According to BEEF-vdW, a beryllium-for-copper substitution (Be_Cu) in Cu2ZnGeTe4 (I-42m, no. 121) (1/8 substitution) has a theoretical maximum bandgap in the neighbourhood of the Fermi energy of 0.455 eV and a theoretical E_LUMO − E_HOMO of 0.000 eV.
According to DFT (r2SCAN), a copper-for-lead substitution (Cu_Pb) (site 2 of 3) in Pb6STe5 (P-3m1, no. 164) (1/24 substitution) has a cell parameter a of 4.519 Å, a c-axis length of 22.48 Å, a doped-site bond distance d_avg, averaged over the 6 nearest neighbours of 3.025 Å and a ΔV/V (per-atom volumes) of -0.768 %.
According to DFT (r2SCAN), LiCu3ZrTe4 (P-43m, no. 215) has a V/N of 26.2 Å³ per atom.
According to DFT (r2SCAN), SrPbTi6O14 (Pm, no. 6) has a mass per unit volume of 4.974 g/cc, a mean nearest-neighbor separation of 1.910 Å, a cell parameter a of 6.628 Å, a unit-cell parameter b of 3.814 Å, a c-axis length of 10.75 Å and a lattice angle β of the conventional cell of 98.00 degrees.